Crystal; Symmetry; Case; Method; Result
arsenic selenide (As₂Se₃); P2₁/c; (010) surface plane; r2SCAN+rVV10; surface energy per unit area 0.18 J m-2
Sr₅Si₂N₆; C2/c; -; DFT (r2SCAN); "shear modulus 42 GPa; E 108 GPa"